First-principles data

Q: What does ωB97M-V/C-PCM//B3LYP-D4 give for the aqueous cleavage of the Si-Si bond of Si(SiH3)(OH)F-SiH3 (a cluster model of silicon) by HF (3 further explicit waters, etchant at 1 mol/L, an alternative to the lowest path found, associative path) (remark: this method missed its lab check)?
A: The Gibbs energy of activation at 25 °C taken as the largest increase from the reactants or any preceding minimum is 89.4 kJ/mol.